Relaxed structures from a DFT study of S on O's site near the interface of amorphous HfO2 on monolayer MoS2

They can include metastable forms and reference structures, such as a clean host or a free molecule. Learned potentials proposed many of the starting structures, and made any amorphous part.

A periodic cell (H8Hf46Mo16O95S33, charge +5, net moment 1 μB), relaxed in HSE06+D3(BJ):
198
Lattice="12.6898 0 0 0 10.9897 0 0 0 19.6023" pbc="T T T"
S 7.704 1.432 1.542
S 7.711 6.929 1.526
S 10.893 6.917 1.531
S 9.304 9.689 1.543
S 12.487 9.683 1.536
S 1.367 1.428 1.571
S 4.526 1.432 1.566
S 10.893 1.442 1.577
S 2.948 4.167 1.586
S 6.121 4.164 1.552
S 9.314 4.169 1.556
S 12.48 4.168 1.563
S 1.37 6.921 1.553
S 4.525 6.939 1.562
S 2.956 9.684 1.557
S 6.121 9.689 1.567
Mo 2.947 0.515 3.106
Mo 6.122 0.521 3.093
Mo 9.287 0.522 3.08
Mo 12.472 0.506 3.096
Mo 1.364 3.254 3.115
Mo 4.543 3.259 3.101
Mo 7.713 3.265 3.075
Mo 10.891 3.273 3.107
Mo 2.956 6.008 3.095
Mo 6.131 6.011 3.068
Mo 9.295 6.017 3.065
Mo 12.473 6.008 3.082
Mo 1.371 8.753 3.081
Mo 4.541 8.764 3.09
Mo 7.707 8.757 3.066
Mo 10.9 8.755 3.056
S 1.351 1.414 4.626
S 4.542 1.429 4.633
S 7.706 1.441 4.617
S 10.863 1.425 4.635
S 2.968 4.181 4.64
S 6.14 4.189 4.61
S 9.289 4.198 4.615
S 12.47 4.195 4.633
S 1.369 6.924 4.618
S 4.559 6.927 4.603
S 7.714 6.933 4.597
S 10.875 6.931 4.593
S 2.951 9.662 4.623
S 6.136 9.672 4.623
S 9.302 9.654 4.574
S 12.474 9.652 4.602
H 8.87 10.283 6.692
H 8.966 3.388 7.004
H 11.388 7.458 6.999
O 2.494 1.961 7.242
H 6.377 5.299 7.405
O 3.697 6.617 7.444
O 9.095 10.908 7.387
O 12.081 2.621 7.466
O 6.855 6.132 7.54
O 12.23 7.57 7.451
O 11.864 10.707 7.477
Hf 10.703 1.285 7.577
O 1.596 4.756 7.638
O 8.98 2.876 7.826
O 4.341 9.774 7.82
O 5.419 3.877 7.872
O 1.93 9.742 8.048
Hf 3.631 4.766 8.154
Hf 3.111 0.45 8.334
O 5.252 1.037 8.349
O 11.112 5.152 8.261
O 7.549 9.081 8.306
Hf 1.111 2.838 8.361
Hf 12.669 9.308 8.52
Hf 0.196 5.865 8.616
Hf 3.341 8.145 8.567
Hf 6.614 2.566 8.716
Hf 5.983 10.166 8.899
Hf 7.187 7.176 9.099
O 1.413 7.467 9.086
O 1.165 1.096 9.383
O 9.058 6.495 9.406
Hf 9.124 10.128 9.372
O 10.275 0.895 9.486
O 3.009 3.255 9.508
Hf 9.721 4.539 9.47
O 5.306 8.028 9.499
O 10.673 8.876 9.494
O 7.49 0.636 9.631
O 7.75 4.026 9.774
O 0.621 4.302 10.013
O 3.534 5.707 9.966
O 3.319 0.082 10.356
O 0.505 9.609 10.521
O 5.848 2.616 10.579
O 10.975 3.304 10.609
O 12.193 6.775 10.626
O 8.252 8.69 10.68
O 3.194 8.284 10.784
O 6.55 6.178 10.87
O 5.954 10.205 10.928
Hf 10.01 7.41 10.961
Hf 1.191 7.854 11.158
Hf 1.252 0.511 11.258
Hf 2.817 4.044 11.313
O 10.246 5.449 11.311
Hf 4.644 6.737 11.299
Hf 10.332 1.655 11.447
Hf 6.665 1.078 11.581
Hf 6.84 4.224 11.59
O 9.684 10.613 11.551
Hf 12.157 4.799 11.69
O 8.325 2.245 11.809
Hf 4.067 10.021 11.854
O 4.739 4.62 11.983
O 1.512 5.546 11.991
O 1.927 2.301 12.111
O 12.146 0.817 12.163
O 5.345 8.399 12.543
O 10.822 8.625 12.62
Hf 7.363 8.937 12.554
O 2.203 10.222 12.582
O 8.601 7.301 12.675
O 4.879 0.585 12.821
S 9.855 9.861 12.942
O 8.279 4.637 12.974
O 3.477 6.842 13.031
O 0.907 7.986 13.113
O 7.308 10.887 13.207
O 6.337 2.864 13.31
O 12.406 3.535 13.303
O 10.138 1.825 13.443
O 12.144 5.984 13.573
O 2.939 4.062 13.696
O 5.946 5.854 13.972
Hf 1.817 6.084 14.004
Hf 8.528 2.947 14.145
Hf 1.422 2.731 14.159
Hf 11.609 0.655 14.259
Hf 4.921 4.086 14.311
Hf 8.03 6.253 14.335
Hf 1.57 9.524 14.415
Hf 4.835 7.518 14.474
Hf 11.66 7.731 14.502
O 6.976 8.235 14.521
O 1.319 0.61 14.625
Hf 5.926 0.752 14.576
O 12.216 9.708 14.587
O 3.502 9.085 14.864
O 9.997 6.119 15.016
O 4.619 2.176 15.176
Hf 11.518 4.623 15.175
O 0.971 4.593 15.302
O 1.091 7.601 15.339
O 7.511 1.713 15.44
O 7.696 4.462 15.379
O 3.462 6.067 15.393
O 12.432 2.146 15.466
O 10.038 3.292 15.538
O 10.292 0.545 15.71
O 10.077 8.626 15.714
O 5.592 10.223 15.74
O 2.239 2.571 16.148
O 11.911 6.564 16.308
O 5.233 4.349 16.406
O 7.867 6.865 16.449
O 5.144 7.697 16.482
Hf 7.002 8.804 16.636
O 1.616 9.711 16.619
Hf 1.265 0.788 16.816
Hf 3.845 9.524 16.911
O 8.093 10.445 16.888
Hf 11.16 2.12 17.125
Hf 4.216 2.45 17.14
Hf 10.058 7.055 17.052
O 11.791 4.134 17.181
Hf 7.208 4.95 17.239
Hf 10.275 10.159 17.197
Hf 1.195 3.996 17.312
Hf 0.796 7.771 17.322
O 12.077 0.172 17.355
O 3.276 0.522 17.384
Hf 7.739 1.448 17.433
Hf 3.77 6.042 17.39
O 1.561 5.952 17.777
O 2.955 7.934 17.829
O 5.808 1.522 17.871
O 11.586 8.439 17.878
O 7.905 3.33 17.992
O 3.218 4.062 17.989
O 9.697 1.106 18.143
O 0.506 2.251 18.089
O 8.93 8.526 18.143
O 9.104 5.605 18.193
O 5.609 9.42 18.179
O 5.639 5.849 18.429
H 5.79 10.272 18.592
H 9.483 4.877 18.693
H 8.882 8.446 19.101
H 5.816 6.407 19.193

A periodic cell (H16Hf92Mo32O191S65, charge +4), relaxed in HSE06+D3(BJ):
396
Lattice="12.6898 10.9897 0 -12.6898 10.9897 0 0 0 19.6023" pbc="T T T"
S -3.398 4.139 1.536
S -5.005 6.902 1.508
S -1.815 6.886 1.514
S 1.353 6.895 1.546
S 7.678 6.898 1.529
S -9.755 9.669 1.535
S -3.405 9.676 1.529
S -0.218 9.658 1.519
S 2.937 9.659 1.548
S 9.274 9.655 1.538
S -5.014 12.4 1.536
S 4.497 12.395 1.546
S 7.675 12.39 1.519
S -0.232 15.132 1.544
S 6.091 15.129 1.526
S -1.823 17.878 1.518
S 1.348 17.891 1.525
S 4.5 17.909 1.538
S -0.226 20.649 1.518
S 1.346 1.407 1.558
S -0.228 4.141 1.552
S 2.926 4.148 1.583
S 4.492 6.918 1.58
S -6.596 9.674 1.55
S 6.089 9.652 1.56
S -8.189 12.406 1.559
S -1.817 12.407 1.566
S 1.345 12.392 1.555
S 10.871 12.404 1.558
S -6.599 15.134 1.555
S -3.402 15.131 1.551
S 2.921 15.133 1.56
Mo -6.588 5.987 3.048
Mo -3.42 5.987 3.048
Mo -5.007 8.732 3.048
Mo -1.811 8.728 3.037
Mo -1.811 19.715 3.045
Mo -0.241 0.479 3.084
Mo -1.823 3.243 3.094
Mo 1.341 3.23 3.111
Mo -0.237 5.981 3.075
Mo 2.927 5.984 3.104
Mo 6.102 5.987 3.082
Mo -8.174 8.742 3.074
Mo 1.35 8.729 3.072
Mo 4.514 8.744 3.1
Mo 7.679 8.727 3.066
Mo -9.767 11.482 3.097
Mo -6.594 11.489 3.089
Mo -3.425 11.49 3.075
Mo -0.236 11.47 3.087
Mo 2.923 11.482 3.096
Mo 6.094 11.482 3.077
Mo 9.261 11.485 3.063
Mo -8.174 14.226 3.106
Mo -5.002 14.229 3.075
Mo -1.818 14.239 3.098
Mo 1.343 14.222 3.1
Mo 4.516 14.226 3.082
Mo 7.685 14.226 3.054
Mo -3.418 16.978 3.062
Mo -0.234 16.974 3.065
Mo 2.931 16.977 3.073
Mo 1.351 19.721 3.06
S 1.323 1.385 4.625
S -3.43 4.167 4.6
S -0.246 4.166 4.631
S -5.006 6.905 4.583
S -1.843 6.904 4.579
S 1.341 6.904 4.623
S 4.527 6.905 4.628
S 7.694 6.907 4.603
S -9.764 9.637 4.617
S -6.58 9.643 4.614
S -3.411 9.62 4.556
S -0.238 9.623 4.589
S 2.921 9.647 4.63
S 9.282 9.627 4.564
S 6.111 9.654 4.628
S -8.177 12.392 4.639
S -5.01 12.404 4.62
S -1.843 12.392 4.624
S 1.33 12.384 4.625
S 4.518 12.399 4.624
S 7.676 12.402 4.598
S 10.834 12.382 4.621
S -6.575 15.15 4.619
S -3.419 15.159 4.616
S -0.234 15.166 4.624
S 2.944 15.153 4.628
S 6.111 15.154 4.595
S -1.83 17.893 4.586
S 1.351 17.894 4.605
S 4.531 17.892 4.593
S -0.231 20.613 4.592
S 2.938 4.154 4.651
H -3.657 10.225 6.634
H 8.844 10.071 6.731
H -1.271 7.474 6.859
H 8.676 14.157 6.875
H -1.327 18.351 6.989
O -10.313 12.962 7.25
H -3.655 14.474 7.167
O -0.714 10.745 7.327
O -3.482 10.868 7.327
O 2.532 12.959 7.253
H -6.43 16.357 7.293
O 6.721 6.208 7.436
O -0.463 7.568 7.374
O 11.745 10.625 7.436
O 9.008 10.731 7.41
O -0.569 13.635 7.411
O -0.746 2.526 7.457
Hf 10.563 12.183 7.548
Hf -1.911 12.256 7.524
H 6.377 16.328 7.498
O 3.683 17.624 7.492
O -0.5 18.468 7.467
O 1.536 4.699 7.609
O -5.862 6.181 7.648
O 3.581 6.583 7.55
O 8.689 13.598 7.664
O 1.592 15.78 7.696
O -8.411 9.806 7.829
O -7.395 14.867 7.751
O 4.334 9.72 7.87
O -3.704 13.894 7.941
O 5.419 14.855 7.892
O -10.821 9.742 8.043
O 1.946 9.754 8.01
Hf 3.544 4.697 8.183
O -1.6 5.06 8.194
Hf 3.63 15.773 8.209
Hf 3.134 11.437 8.345
Hf -9.65 11.48 8.347
O 5.281 11.954 8.347
O -7.57 12.115 8.265
Hf 0.963 2.817 8.366
O 7.545 8.883 8.418
O -5.142 9.114 8.396
Hf -0.006 9.332 8.431
Hf 1.133 13.839 8.355
Hf 0.147 5.862 8.539
O -1.629 16.044 8.528
Hf -0.073 20.253 8.482
Hf 3.274 8.136 8.645
Hf -9.381 8.172 8.592
Hf -6.131 13.622 8.649
Hf 6.608 13.508 8.669
Hf 0.147 16.827 8.734
Hf -6.738 10.304 8.813
Hf 5.996 10.036 8.917
O 1.336 7.506 9.113
O 1.357 18.476 9.138
Hf 7.127 6.92 9.168
Hf -5.47 7.228 9.198
O -5.213 11.731 9.215
O -3.572 6.528 9.345
O 1.031 1.086 9.376
O -1.984 8.94 9.407
Hf 9.106 10.004 9.41
Hf -3.591 10.161 9.359
O -2.235 11.792 9.426
O 1.156 12.109 9.359
O 2.939 3.199 9.541
Hf -2.98 4.609 9.506
O 5.27 7.934 9.543
O -7.383 8.057 9.535
O 10.202 11.834 9.471
O 3.032 14.229 9.527
O -3.641 17.422 9.501
O -2.027 19.769 9.507
O -5.259 15.432 9.562
O 7.482 11.508 9.666
Hf -3.095 15.374 9.666
O 7.794 14.955 9.753
O 0.547 4.235 9.963
O 3.543 16.68 10.017
O 3.583 5.588 10.055
O 0.692 15.281 10.063
O -0.527 6.589 10.388
O 0.491 9.697 10.4
O -9.505 11.12 10.36
O 3.265 11.088 10.364
O -6.752 13.552 10.516
O 0.378 20.64 10.467
O -1.765 3.286 10.621
O 5.86 13.569 10.568
O -1.565 14.226 10.646
O -9.512 8.282 10.747
O -0.496 17.737 10.726
O 3.112 8.266 10.845
O -4.289 8.595 10.797
O 8.272 8.649 10.775
O -6.872 10.585 10.774
O -6.1 6.145 10.893
Hf -2.491 7.47 10.902
O 5.86 10.15 10.921
O -4.139 13.678 11.005
Hf -2.664 18.306 11.018
O 6.479 6.225 11.089
Hf 0.864 7.9 11.198
Hf -11.448 11.487 11.235
Hf 1.162 11.51 11.243
Hf 1.189 19.002 11.19
O -2.451 5.467 11.31
Hf 4.565 6.774 11.341
O -3.822 10.97 11.287
Hf -2.369 12.581 11.33
Hf 2.818 15.018 11.347
Hf 4.687 17.791 11.298
Hf 2.806 4.025 11.354
Hf -5.567 12.094 11.41
Hf 10.286 12.614 11.428
O -2.471 16.344 11.435
Hf 6.636 11.999 11.542
O 9.711 10.568 11.557
Hf -5.883 15.165 11.565
Hf 6.829 15.166 11.585
Hf -0.548 4.763 11.652
Hf -0.521 15.721 11.74
Hf -8.553 10.059 11.828
O 8.286 13.215 11.82
O 1.444 5.539 11.936
Hf 3.953 10.03 11.873
O 4.761 15.599 12.02
O 1.853 2.291 12.103
O -1.061 8.261 12.124
O 1.829 13.285 12.111
O 1.509 16.438 12.071
O -0.576 0.827 12.168
O 4.778 4.405 12.152
O -0.651 11.741 12.198
O -10.603 9.974 12.416
O -7.357 8.466 12.459
O 5.273 8.437 12.607
Hf 7.334 8.882 12.571
O 2.105 10.307 12.581
O -1.877 19.58 12.647
Hf -4.506 9.292 12.752
O 4.866 11.586 12.802
O -4.081 18.251 12.751
O -3.457 7.424 12.949
S 9.839 9.82 12.949
O -4.407 4.684 12.952
O -5.939 13.423 13.026
O 3.492 17.822 13.018
O 3.64 6.569 13.144
O 1.458 7.945 13.069
O -4.54 15.588 13.062
O 0.843 18.879 13.141
O 7.283 10.847 13.179
O -5.602 10.899 13.152
O -8.292 11.424 13.156
O -0.346 3.607 13.326
O -2.925 12.679 13.294
O 6.345 13.893 13.344
O 10.101 12.767 13.43
O -0.371 14.473 13.383
O -2.797 9.835 13.508
O 2.746 4.105 13.642
O -0.539 6.147 13.648
O -0.588 16.935 13.587
O 2.93 14.955 13.703
O -6.714 5.898 13.969
Hf 1.716 6.116 13.994
Hf -1.703 7.966 14.048
Hf 1.855 17.01 14.014
Hf 1.339 2.715 14.125
O 5.978 5.88 14.146
Hf -1.561 11.352 14.149
Hf 8.544 13.959 14.129
Hf 11.582 11.585 14.224
Hf 1.364 13.564 14.177
Hf -4.66 6.268 14.338
Hf -7.765 7.622 14.341
Hf -4.227 13.961 14.304
Hf 4.885 15.127 14.321
Hf 4.607 4.436 14.425
O -5.531 8.29 14.402
Hf -6.857 11.826 14.443
Hf -4.661 17.237 14.409
Hf 1.592 20.47 14.355
Hf 4.853 7.58 14.506
Hf 1.546 9.463 14.452
O -0.489 9.602 14.542
O -11.326 11.552 14.526
Hf 5.918 11.766 14.55
Hf -0.998 18.686 14.513
O 6.974 8.241 14.557
O -0.451 20.668 14.582
O 1.695 11.529 14.728
O -9.187 9.057 14.838
O 3.515 9.087 14.884
O -2.716 6.189 15.097
O -7.953 13.472 15.084
O -2.692 17.087 15.077
Hf -1.165 4.782 15.208
O 4.643 13.195 15.195
Hf -1.164 15.601 15.151
O 0.925 4.593 15.33
O 0.962 15.524 15.297
O 3.529 16.977 15.34
O 1.141 18.556 15.34
O -0.23 2.031 15.44
O -4.948 4.488 15.373
O 3.485 5.917 15.448
O 1.298 7.537 15.412
O 7.54 12.698 15.414
O -0.264 12.756 15.381
O -2.595 3.327 15.479
O -5.24 12.729 15.541
O -2.569 14.185 15.486
O -4.919 15.477 15.533
O 5.605 10.241 15.719
O -7.029 10.274 15.689
O 10.28 11.514 15.696
O -2.58 19.609 15.73
O -2.519 11.498 15.831
O -2.799 8.692 15.874
O 2.256 2.584 16.07
O 2.222 13.55 16.166
O -0.747 17.547 16.322
O -4.877 6.856 16.424
O -7.47 7.749 16.355
O 5.267 15.367 16.424
O -0.751 6.502 16.457
O 7.877 6.918 16.52
O 5.135 7.713 16.51
Hf -5.629 8.835 16.571
O -11.046 9.698 16.596
O -7.447 15.465 16.561
Hf 6.983 8.837 16.658
O 1.58 9.667 16.674
Hf -11.404 11.757 16.73
Hf -8.782 9.524 16.834
Hf 1.222 11.706 16.777
Hf 3.806 9.503 16.93
O 8.106 10.441 16.911
Hf -1.509 2.11 17.073
Hf -2.573 7.092 17.101
O -4.648 10.487 17.141
Hf -1.508 13.04 17.081
Hf 4.192 13.382 17.142
Hf -8.455 13.481 17.08
O -0.874 15.062 17.126
Hf -2.592 18.053 17.084
O -0.889 4.076 17.199
Hf -5.48 4.975 17.227
Hf 10.307 10.154 17.198
O -9.366 11.526 17.237
Hf 1.195 3.983 17.299
Hf 0.759 7.71 17.285
O 12.096 11.136 17.332
Hf 1.209 14.953 17.307
Hf 3.809 16.99 17.332
Hf 0.856 18.754 17.309
Hf -2.482 10.16 17.375
O -0.663 11.109 17.45
O 3.267 11.493 17.409
Hf 7.757 12.449 17.41
Hf -5.502 15.998 17.356
Hf 3.776 6.011 17.478
Hf -4.997 12.486 17.513
O 1.599 5.91 17.842
O 1.609 16.922 17.75
O 3.023 18.9 17.751
O 2.97 7.914 17.867
O -1.15 8.447 17.933
O 5.825 12.485 17.857
O -6.936 12.57 17.919
O -1.045 19.419 17.886
O 0.557 2.202 18.035
O 3.211 4.005 18.013
O 7.904 14.325 17.971
O 3.249 15.025 17.98
O -7.06 9.35 18.134
O 9.718 12.113 18.119
O 0.495 13.21 18.052
O -4.877 14.373 18.139
O -3.587 5.614 18.183
O -3.818 8.464 18.225
O 9.015 8.552 18.191
O 5.591 9.495 18.177
O -2.997 12.21 18.2
O -3.531 16.599 18.226
O 5.65 16.904 18.409
O 5.632 5.954 18.543
H 5.747 10.395 18.495
H -6.846 10.142 18.637
H -3.202 4.873 18.657
H -3.172 15.858 18.721
H -6.872 6.559 19.101
H -3.98 8.299 19.156
H 9.017 8.52 19.153
H 5.782 6.529 19.299

A periodic cell (H16Hf92Mo32O191S65, charge +3, net moment 1 μB), relaxed in HSE06+D3(BJ):
396
Lattice="12.6898 10.9897 0 -12.6898 10.9897 0 0 0 19.6023" pbc="T T T"
S -3.433 4.121 1.545
S -0.26 4.122 1.548
S -5.042 6.882 1.526
S -1.85 6.868 1.516
S 1.322 6.877 1.537
S 7.65 6.879 1.525
S -9.782 9.643 1.548
S -0.252 9.641 1.52
S 2.907 9.644 1.544
S 9.243 9.644 1.549
S -3.442 9.653 1.544
S -5.043 12.377 1.538
S 7.643 12.376 1.531
S -6.629 15.114 1.544
S 6.057 15.113 1.547
S -1.849 17.855 1.524
S 1.32 17.865 1.545
S -0.253 20.625 1.52
S 1.317 1.384 1.557
S 2.893 4.124 1.575
S 4.463 6.896 1.566
S -6.63 9.641 1.562
S 6.058 9.639 1.558
S -8.217 12.379 1.557
S -1.848 12.386 1.573
S 1.314 12.376 1.562
S 4.469 12.381 1.559
S 10.841 12.385 1.564
S -3.43 15.111 1.552
S -0.261 15.111 1.558
S 2.892 15.115 1.581
S 4.461 17.888 1.572
Mo -1.841 8.706 3.042
Mo -1.841 19.695 3.047
Mo -0.267 0.457 3.084
Mo -1.851 3.228 3.096
Mo 1.31 3.21 3.107
Mo -6.62 5.967 3.074
Mo -3.451 5.967 3.057
Mo -0.266 5.963 3.069
Mo 2.897 5.964 3.093
Mo 6.07 5.966 3.072
Mo -8.206 8.724 3.097
Mo -5.041 8.709 3.065
Mo 1.32 8.709 3.067
Mo 4.482 8.722 3.093
Mo 7.644 8.706 3.063
Mo -0.268 11.448 3.092
Mo -9.797 11.463 3.1
Mo -6.624 11.465 3.092
Mo -3.456 11.47 3.082
Mo 2.892 11.461 3.101
Mo 6.064 11.463 3.088
Mo 9.231 11.468 3.072
Mo -8.203 14.206 3.097
Mo -5.035 14.21 3.073
Mo -1.851 14.217 3.105
Mo 1.311 14.2 3.115
Mo 4.485 14.206 3.102
Mo 7.655 14.209 3.069
Mo -3.45 16.958 3.063
Mo -0.267 16.953 3.079
Mo 2.897 16.954 3.1
Mo 1.32 19.7 3.071
S 1.294 1.368 4.625
S -3.454 4.148 4.611
S 2.91 4.136 4.642
S -0.271 4.153 4.627
S -5.029 6.884 4.599
S -1.868 6.882 4.581
S 1.314 6.883 4.616
S 4.495 6.882 4.618
S 7.657 6.885 4.6
S -9.799 9.625 4.63
S -6.609 9.629 4.631
S -3.437 9.6 4.563
S -0.264 9.598 4.59
S 2.89 9.62 4.627
S 6.077 9.627 4.627
S 9.247 9.601 4.56
S -8.206 12.376 4.636
S -5.042 12.387 4.622
S -1.874 12.368 4.631
S 1.297 12.357 4.633
S 4.485 12.373 4.637
S 7.648 12.385 4.615
S 10.813 12.365 4.615
S -6.609 15.133 4.612
S -3.456 15.139 4.618
S -0.27 15.142 4.637
S 2.91 15.127 4.649
S 6.084 15.132 4.615
S -1.867 17.875 4.593
S 1.313 17.876 4.624
S 4.498 17.874 4.621
S -0.264 20.592 4.592
H 8.874 10.186 6.625
H -3.621 10.095 6.67
H -1.342 7.366 6.898
H -1.374 18.419 7.019
H -3.692 3.382 7.138
H -3.617 14.392 7.147
O -10.268 12.889 7.218
O 2.451 13.013 7.244
O -0.593 2.527 7.318
O 11.909 10.598 7.339
O -0.756 10.654 7.313
O 9.142 10.809 7.306
O -0.516 7.455 7.383
O -3.507 10.758 7.358
O -0.62 13.565 7.417
H -6.394 16.368 7.37
H 6.318 16.394 7.414
O -5.954 6.267 7.546
O 6.686 6.258 7.488
Hf -1.947 12.17 7.54
Hf 10.75 12.154 7.484
O 3.642 17.58 7.528
O -0.541 18.497 7.491
O 1.561 4.688 7.619
O 3.594 6.616 7.566
O -7.373 14.844 7.742
O 1.53 15.76 7.689
O -8.37 9.724 7.837
O 4.283 9.756 7.826
O 5.314 14.843 7.794
O -3.686 13.806 7.915
O 8.958 13.799 7.918
O 1.891 9.73 7.989
O -10.78 9.686 8.075
Hf 3.579 4.722 8.169
O -7.535 12.034 8.228
Hf 3.591 15.722 8.222
Hf 1.053 2.776 8.345
O 7.456 9.036 8.312
Hf -9.595 11.418 8.319
Hf 3.064 11.456 8.301
O 5.123 12.049 8.301
O -1.613 4.914 8.391
Hf -0.044 9.246 8.434
Hf 1.059 13.834 8.377
O -5.116 8.969 8.475
O -1.655 16.006 8.489
Hf -0.041 20.258 8.521
Hf 0.115 5.786 8.573
Hf -9.358 8.122 8.641
Hf 3.236 8.177 8.647
Hf -6.123 13.564 8.629
Hf 6.552 13.556 8.68
Hf 0.103 16.823 8.685
Hf -6.685 10.219 8.807
Hf 5.918 10.196 8.89
O 1.286 7.476 9.099
O 1.364 18.421 9.126
Hf -5.472 7.045 9.235
Hf 7.12 7.11 9.152
O -5.186 11.665 9.216
Hf 9.052 10.096 9.322
O 7.438 11.651 9.266
O 1.016 1.043 9.352
O -3.573 6.373 9.407
O -1.978 8.819 9.416
Hf -3.568 10.047 9.401
O -2.213 11.706 9.447
O 10.454 11.722 9.382
O 1.142 12.093 9.354
O 3.009 3.156 9.49
O -5.228 15.294 9.54
O -3.686 17.387 9.464
O -2.064 19.842 9.53
Hf -3.088 4.353 9.604
O -7.387 7.979 9.592
O 5.241 8.06 9.579
O 2.978 14.224 9.563
O 7.462 15.32 9.569
Hf -3.117 15.347 9.652
O 0.733 4.197 10.032
O 3.556 5.568 10.04
O 0.671 15.316 10.081
O 3.651 16.612 10.085
O -9.512 11.113 10.328
O 3.284 11.059 10.3
O -0.532 6.489 10.432
O 0.467 9.668 10.393
O -6.752 13.493 10.501
O 0.415 20.577 10.512
O -1.54 3.187 10.571
O 8.225 8.591 10.617
O 5.95 13.486 10.569
O -1.569 14.219 10.639
O -6.857 10.546 10.747
O -0.564 17.745 10.669
O 3.059 8.222 10.825
O -4.234 8.52 10.838
O 3.149 19.226 10.823
Hf -2.5 7.31 10.931
O 6.005 10.331 10.936
O 6.441 6.195 10.954
O -4.119 13.615 11.021
O 8.587 13.631 11.032
Hf -2.732 18.335 10.957
O -6.106 6.199 11.081
Hf 0.855 7.86 11.199
O 8.929 10.966 11.23
Hf -11.469 11.457 11.223
Hf 1.175 11.47 11.233
Hf 1.157 18.852 11.186
Hf 2.726 4 11.284
Hf 4.543 6.776 11.3
O -3.806 10.916 11.302
Hf 10.347 12.53 11.28
Hf -2.361 12.557 11.319
O -2.465 5.302 11.399
Hf -5.562 12.057 11.404
Hf 2.794 15.056 11.361
O -2.492 16.353 11.409
Hf 4.698 17.812 11.38
Hf 7.171 12.045 11.456
Hf -5.914 15.146 11.512
Hf 6.839 15.135 11.547
Hf -0.532 4.667 11.661
Hf -0.56 15.762 11.707
Hf -8.564 10.113 11.807
Hf 4.026 10.079 11.839
O 1.432 5.539 11.97
O 1.528 16.648 11.978
O 1.814 2.268 12.1
O 4.78 4.405 12.131
O -1.073 8.202 12.122
O 1.812 13.292 12.086
O -0.608 0.756 12.178
O -0.623 11.742 12.204
O 4.819 15.48 12.195
Hf 7.337 8.97 12.449
O 5.299 8.447 12.515
O -7.356 8.546 12.462
O -10.537 10.119 12.484
O 2.129 10.258 12.525
O -4.136 18.271 12.639
Hf -4.437 9.29 12.748
O -1.903 19.526 12.726
O -4.534 4.676 13.049
O -3.436 7.388 12.998
O 4.625 11.508 12.999
O -5.918 13.418 13.015
O 6.858 13.413 13.046
O -4.562 15.612 13.005
O 3.658 6.579 13.125
O 1.444 7.929 13.07
O -8.182 11.506 13.071
O 0.894 18.981 13.148
S 9.789 9.701 13.184
O 7.235 10.836 13.216
O -5.553 10.887 13.162
O 3.623 17.753 13.205
O -2.892 12.679 13.292
O 9.859 12.725 13.281
O -0.393 14.547 13.349
O -0.348 3.548 13.385
O -2.742 9.825 13.511
O 2.753 4.091 13.627
O 2.74 15.093 13.621
O -0.515 17.018 13.602
O -0.517 6.134 13.698
Hf 1.739 6.109 13.998
Hf 1.772 17.077 14.012
O 5.991 5.898 14.125
Hf -1.659 7.951 14.055
Hf -1.526 11.347 14.139
Hf 1.315 13.593 14.121
Hf 1.387 2.678 14.156
O -6.731 6.023 14.158
Hf 11.379 11.666 14.195
Hf -4.206 13.997 14.247
Hf 8.547 14.019 14.289
Hf -4.658 17.291 14.338
Hf 4.617 4.442 14.375
Hf -4.649 6.291 14.403
Hf 4.886 7.608 14.442
Hf -7.629 7.859 14.37
O -5.474 8.327 14.433
Hf 1.581 9.472 14.408
Hf -6.813 11.844 14.43
Hf 5.917 11.879 14.423
Hf 4.601 15.51 14.443
Hf 1.615 20.578 14.376
O 6.98 8.281 14.472
O -0.454 9.597 14.538
Hf -0.953 18.779 14.548
O -11.011 11.607 14.642
O -0.425 20.817 14.557
O 1.67 11.55 14.661
O 3.545 9.103 14.849
O -9.209 9.049 14.889
O -2.676 17.195 15.011
O -7.933 13.483 15.078
O 4.78 13.517 15.073
Hf -1.117 4.804 15.238
O -2.699 6.181 15.154
Hf -1.184 15.678 15.154
O -0.26 12.795 15.342
O 0.904 15.58 15.296
O -0.181 1.89 15.441
O 0.956 4.589 15.353
O 3.507 5.916 15.427
O 1.332 7.553 15.41
O 1.108 18.629 15.364
O -2.483 3.272 15.476
O -4.901 4.534 15.496
O -5.207 12.773 15.511
O 7.543 12.773 15.524
O -2.559 14.23 15.462
O -4.865 15.538 15.487
O 3.348 16.809 15.493
O -7.024 10.199 15.593
O 5.652 10.345 15.691
O -2.499 11.528 15.814
O 10.234 11.533 15.757
O -2.508 19.693 15.798
O -2.749 8.708 15.883
O 2.293 2.631 16.128
O 2.255 13.616 16.07
O -0.754 17.565 16.338
O -7.472 7.775 16.413
O 5.164 7.759 16.447
O -0.713 6.523 16.492
O -4.853 6.916 16.49
O 7.908 7.005 16.481
O -7.407 15.485 16.541
O 5.265 15.534 16.541
Hf -5.612 8.879 16.627
Hf 6.966 8.931 16.564
O 1.621 9.71 16.641
O -11.038 9.714 16.668
Hf 1.258 11.745 16.709
Hf -11.368 11.764 16.764
Hf -8.798 9.527 16.878
Hf 3.838 9.555 16.866
Hf -1.481 13.074 17.047
Hf -1.453 2.114 17.114
Hf -2.531 7.128 17.132
O -4.623 10.533 17.111
O 8.115 10.468 17.056
Hf -8.419 13.512 17.075
Hf 4.226 13.466 17.054
O -0.876 15.089 17.123
Hf -2.588 18.097 17.089
O -0.842 4.084 17.216
Hf 1.248 4.011 17.33
Hf -5.474 5.048 17.334
Hf 0.81 7.75 17.278
Hf 10.32 10.193 17.295
O -9.328 11.545 17.272
O 3.308 11.561 17.287
Hf 1.218 14.993 17.267
Hf -5.486 16.058 17.296
Hf 3.811 6.053 17.447
Hf -2.436 10.192 17.353
O -0.625 11.142 17.41
O 12.1 11.158 17.419
Hf 0.864 18.766 17.355
Hf -4.946 12.544 17.478
Hf 7.741 12.497 17.485
Hf 3.814 16.985 17.452
O 1.649 5.949 17.844
O 3.009 7.96 17.826
O 1.601 16.929 17.832
O 3.031 18.916 17.82
O -1.106 8.491 17.94
O -6.888 12.549 17.876
O 5.791 12.571 17.866
O -0.987 19.426 17.938
O 3.273 4.048 18.03
O 0.536 13.239 17.992
O 3.241 15.004 18.011
O 0.592 2.229 18.058
O -7.051 9.512 18.13
O 5.593 9.504 18.139
O -4.889 14.43 18.106
O 7.867 14.379 18.074
O -3.543 5.656 18.233
O -3.771 8.531 18.244
O 9.741 12.203 18.163
O -2.963 12.257 18.184
O -3.521 16.623 18.198
O 9.127 8.563 18.269
O 5.669 6.028 18.506
H -6.877 10.397 18.476
H 5.76 10.381 18.506
O 5.667 16.982 18.527
H -3.161 4.91 18.701
H -3.178 15.861 18.67
H -6.864 6.608 19.247
H 5.844 6.678 19.191
H -3.896 8.431 19.19
H 9.162 8.484 19.226
